Computed values

Calculations on the gas-phase reaction CF3CHCHC(CF3)O → CF2CHCHC(CF3)O + F with r2SCAN+rVV10//PBE0-D3(BJ) (remark: not checked against measurements) yield a ΔH_rxn at 298 K of 413.4 kJ/mol.

Calculations on the gas-phase protolysis SiH3N(CH3)2 + HCOOH → SiH3OCHO + HN(CH3)2 with CCSD(T)//ωB97X-D3(BJ) yield a heat of reaction ΔH at 298 K of -34.0 kJ/mol.

With r2SCAN-D4//PBE0-D3(BJ), we obtain for the gas-phase reaction TaEt5 → TaHEt4 + C2H4 (remark: not checked against measurements) a heat of reaction at 298 K (ΔH, negative if exothermic) of 108.4 kJ/mol.

Calculations on the gas-phase silylation Cu(dmap)2 + SiH4 → Cu(SiH3)(dmap) + Hdmap (Hdmap: 1-dimethylamino-2-propanol, dmap: 1-dimethylamino-2-propoxide) with PBE0-D3(BJ)//ωB97X-D3(BJ) (remark: not checked against measurements) yield a heat of reaction ΔH at 298 K of 97.7 kJ/mol.